DFT results

derived from perturbation theory for the dielectric response (r2SCAN) predicts that orthorhombic LuSeF in Pmmn, No. 59 has a n_γ − n_β of 0.266.
derived from perturbation theory for the dielectric response (r2SCAN) gives monoclinic lutetium oxide iodide in C2/m, No. 12 a n_γ − n_β of 0.049.